First-principles data

With binary-encounter-Bethe (BEB) theory on G0W0 levels//ωB97X-D3(BJ), we obtain for gaseous InMe2(nBu) (name: butyldimethylindium) (remark: not checked against measurements) a total ionization cross section at an incident electron energy of 70 eV of 23.5 Å², a total ionization cross section at an incident electron energy of 100 eV of 22.7 Å², a total ionization cross section at an incident electron energy of 200 eV of 18.0 Å², a total ionization cross section at an incident electron energy of 500 eV of 10.6 Å² and a total ionization cross section at an incident electron energy of 1000 eV of 6.45 Å².
With binary-encounter-Bethe (BEB) theory on G0W0 levels//ωB97X-D3(BJ), we obtain for gaseous SnClBr2 (name: dibromochlorotin) (remark: not checked against measurements) a total ionization cross section at an incident electron energy of 70 eV of 15.8 Å², a total ionization cross section at an incident electron energy of 100 eV of 14.6 Å², a total ionization cross section at an incident electron energy of 200 eV of 10.8 Å², a total ionization cross section at an incident electron energy of 500 eV of 6.00 Å² and a total ionization cross section at an incident electron energy of 1000 eV of 3.55 Å².
Calculations on gaseous SbCl3(PMe3) (name: trichloro(trimethylphosphine)antimony) with binary-encounter-Bethe (BEB) theory on Hartree-Fock orbitals with an ωB97M-V threshold (remark: not checked against measurements) yield a total ionization cross section at an incident electron energy of 70 eV of 25.1 Å², a total ionization cross section at an incident electron energy of 100 eV of 23.9 Å², a total ionization cross section at an incident electron energy of 200 eV of 18.4 Å², a total ionization cross section at an incident electron energy of 500 eV of 10.5 Å² and a total ionization cross section at an incident electron energy of 1000 eV of 6.29 Å².
With binary-encounter-Bethe (BEB) theory on G0W0 levels//ωB97X-D3(BJ), we obtain for gaseous ZnH(NHtBu) (name: (tert-butylamido)hydridozinc) (remark: not checked against measurements) a total ionization cross section at an incident electron energy of 70 eV of 17.4 Å², a total ionization cross section at an incident electron energy of 100 eV of 17.1 Å², a total ionization cross section at an incident electron energy of 200 eV of 14.1 Å², a total ionization cross section at an incident electron energy of 500 eV of 8.70 Å² and a total ionization cross section at an incident electron energy of 1000 eV of 5.43 Å².
With binary-encounter-Bethe (BEB) theory on G0W0 levels//ωB97X-D3(BJ), we obtain for gaseous Ge(OH)(dmamp) (name: (1-dimethylamino-2-methyl-2-propoxo)(hydroxo)germanium) (remark: not checked against measurements) a total ionization cross section at an incident electron energy of 70 eV of 27.1 Å², a total ionization cross section at an incident electron energy of 100 eV of 26.5 Å², a total ionization cross section at an incident electron energy of 200 eV of 21.1 Å², a total ionization cross section at an incident electron energy of 500 eV of 12.4 Å² and a total ionization cross section at an incident electron energy of 1000 eV of 7.55 Å².
With binary-encounter-Bethe (BEB) theory on G0W0 levels//ωB97X-D3(BJ), we obtain for gaseous Ni(acac)2 (name: bis(acetylacetonato)nickel) (remark: not checked against measurements; a ground state's spin is unsure; spin-contaminated) a total ionization cross section at an incident electron energy of 70 eV of 35.1 Å², a total ionization cross section at an incident electron energy of 100 eV of 35.2 Å², a total ionization cross section at an incident electron energy of 200 eV of 29.5 Å², a total ionization cross section at an incident electron energy of 500 eV of 18.2 Å² and a total ionization cross section at an incident electron energy of 1000 eV of 11.3 Å².
With binary-encounter-Bethe (BEB) theory on G0W0 levels//ωB97X-D3(BJ), we obtain for gaseous Pt(CO)3(py) (name: tricarbonyl(pyridine)platinum) (remark: not checked against measurements) a total ionization cross section at an incident electron energy of 70 eV of 29.5 Å², a total ionization cross section at an incident electron energy of 100 eV of 29.3 Å², a total ionization cross section at an incident electron energy of 200 eV of 23.9 Å², a total ionization cross section at an incident electron energy of 500 eV of 14.4 Å² and a total ionization cross section at an incident electron energy of 1000 eV of 8.85 Å².
Calculations on gaseous CoO (name: cobalt monoxide) with binary-encounter-Bethe (BEB) theory on G0W0 levels//ωB97X-D3(BJ) (remark: not checked against measurements) yield a total ionization cross section at an incident electron energy of 70 eV of 5.71 Å², a total ionization cross section at an incident electron energy of 100 eV of 5.91 Å², a total ionization cross section at an incident electron energy of 200 eV of 5.36 Å², a total ionization cross section at an incident electron energy of 500 eV of 3.62 Å² and a total ionization cross section at an incident electron energy of 1000 eV of 2.34 Å².
With binary-encounter-Bethe (BEB) theory on Hartree-Fock orbitals with an ωB97M-V threshold, we obtain for gaseous ScCl2(NiPr2) (name: dichloro(diisopropylamido)scandium) (remark: not checked against measurements) a total ionization cross section at an incident electron energy of 70 eV of 26.5 Å², a total ionization cross section at an incident electron energy of 100 eV of 25.9 Å², a total ionization cross section at an incident electron energy of 200 eV of 20.5 Å², a total ionization cross section at an incident electron energy of 500 eV of 12.0 Å² and a total ionization cross section at an incident electron energy of 1000 eV of 7.29 Å².
Calculations on gaseous SeMe(OtBu) (name: (tert-butoxo)(methyl)selenium) with binary-encounter-Bethe (BEB) theory on Hartree-Fock orbitals with an ωB97M-V threshold (remark: not checked against measurements) yield a total ionization cross section at an incident electron energy of 70 eV of 18.7 Å², a total ionization cross section at an incident electron energy of 100 eV of 18.2 Å², a total ionization cross section at an incident electron energy of 200 eV of 14.4 Å², a total ionization cross section at an incident electron energy of 500 eV of 8.45 Å² and a total ionization cross section at an incident electron energy of 1000 eV of 5.11 Å².
Calculations on gaseous OsOCl3 (name: trichlorooxoosmium) with binary-encounter-Bethe (BEB) theory on G0W0 levels//ωB97X-D3(BJ) (remark: not checked against measurements) yield a total ionization cross section at an incident electron energy of 70 eV of 16.7 Å², a total ionization cross section at an incident electron energy of 100 eV of 16.2 Å², a total ionization cross section at an incident electron energy of 200 eV of 12.9 Å², a total ionization cross section at an incident electron energy of 500 eV of 7.59 Å² and a total ionization cross section at an incident electron energy of 1000 eV of 4.61 Å².
With binary-encounter-Bethe (BEB) theory on G0W0 levels//ωB97X-D3(BJ), we obtain for gaseous MoS3 (name: molybdenum trisulfide) (remark: not checked against measurements) a total ionization cross section at an incident electron energy of 70 eV of 17.4 Å², a total ionization cross section at an incident electron energy of 100 eV of 16.2 Å², a total ionization cross section at an incident electron energy of 200 eV of 12.2 Å², a total ionization cross section at an incident electron energy of 500 eV of 6.85 Å² and a total ionization cross section at an incident electron energy of 1000 eV of 4.08 Å².
With binary-encounter-Bethe (BEB) theory on G0W0 levels//ωB97X-D3(BJ), we obtain for gaseous Sn(vinyl)4 (name: tetravinyltin) (remark: not checked against measurements) a total ionization cross section at an incident electron energy of 70 eV of 25.5 Å², a total ionization cross section at an incident electron energy of 100 eV of 24.3 Å², a total ionization cross section at an incident electron energy of 200 eV of 18.8 Å², a total ionization cross section at an incident electron energy of 500 eV of 10.8 Å² and a total ionization cross section at an incident electron energy of 1000 eV of 6.46 Å².
Calculations on gaseous Mo(SiMe3)F5 (name: pentafluoro(trimethylsilyl)molybdenum) with binary-encounter-Bethe (BEB) theory on G0W0 levels//ωB97X-D3(BJ) (remark: not checked against measurements) yield a total ionization cross section at an incident electron energy of 70 eV of 21.7 Å², a total ionization cross section at an incident electron energy of 100 eV of 22.2 Å², a total ionization cross section at an incident electron energy of 200 eV of 18.9 Å², a total ionization cross section at an incident electron energy of 500 eV of 11.8 Å² and a total ionization cross section at an incident electron energy of 1000 eV of 7.35 Å².
With binary-encounter-Bethe (BEB) theory on G0W0 levels//ωB97X-D3(BJ), we obtain for gaseous SiH(SH) (name: hydrido(sulfanyl)silicon) (remark: not checked against measurements) a total ionization cross section at an incident electron energy of 70 eV of 8.48 Å², a total ionization cross section at an incident electron energy of 100 eV of 7.76 Å², a total ionization cross section at an incident electron energy of 200 eV of 5.63 Å², a total ionization cross section at an incident electron energy of 500 eV of 3.08 Å² and a total ionization cross section at an incident electron energy of 1000 eV of 1.81 Å².
With binary-encounter-Bethe (BEB) theory on G0W0 levels//ωB97X-D3(BJ), we obtain for gaseous LaCl2I (name: dichloroiodolanthanum) (remark: not checked against measurements) a total ionization cross section at an incident electron energy of 70 eV of 17.9 Å², a total ionization cross section at an incident electron energy of 100 eV of 16.7 Å², a total ionization cross section at an incident electron energy of 200 eV of 12.5 Å², a total ionization cross section at an incident electron energy of 500 eV of 6.96 Å² and a total ionization cross section at an incident electron energy of 1000 eV of 4.13 Å².
Calculations on gaseous BH(CO) (name: carbonylhydridoboron) with binary-encounter-Bethe (BEB) theory on G0W0 levels//ωB97X-D3(BJ) (remark: not checked against measurements) yield a total ionization cross section at an incident electron energy of 70 eV of 5.39 Å², a total ionization cross section at an incident electron energy of 100 eV of 5.33 Å², a total ionization cross section at an incident electron energy of 200 eV of 4.34 Å², a total ionization cross section at an incident electron energy of 500 eV of 2.61 Å² and a total ionization cross section at an incident electron energy of 1000 eV of 1.60 Å².
Calculations on gaseous Se(SiMe3)Cl (name: chloro(trimethylsilyl)selenium) with binary-encounter-Bethe (BEB) theory on G0W0 levels//ωB97X-D3(BJ) (remark: not checked against measurements) yield a total ionization cross section at an incident electron energy of 70 eV of 21.1 Å², a total ionization cross section at an incident electron energy of 100 eV of 19.9 Å², a total ionization cross section at an incident electron energy of 200 eV of 15.1 Å², a total ionization cross section at an incident electron energy of 500 eV of 8.54 Å² and a total ionization cross section at an incident electron energy of 1000 eV of 5.10 Å².
With binary-encounter-Bethe (BEB) theory on G0W0 levels//ωB97X-D3(BJ), we obtain for gaseous SeH(SH) (name: hydrido(sulfanyl)selenium) (remark: not checked against measurements) a total ionization cross section at an incident electron energy of 70 eV of 9.12 Å², a total ionization cross section at an incident electron energy of 100 eV of 8.42 Å², a total ionization cross section at an incident electron energy of 200 eV of 6.18 Å², a total ionization cross section at an incident electron energy of 500 eV of 3.41 Å² and a total ionization cross section at an incident electron energy of 1000 eV of 2.01 Å².
Calculations on gaseous LaH(OMe)2 (name: hydridodimethoxolanthanum) with binary-encounter-Bethe (BEB) theory on G0W0 levels//ωB97X-D3(BJ) (remark: not checked against measurements) yield a total ionization cross section at an incident electron energy of 70 eV of 16.9 Å², a total ionization cross section at an incident electron energy of 100 eV of 16.4 Å², a total ionization cross section at an incident electron energy of 200 eV of 13.1 Å², a total ionization cross section at an incident electron energy of 500 eV of 7.70 Å² and a total ionization cross section at an incident electron energy of 1000 eV of 4.67 Å².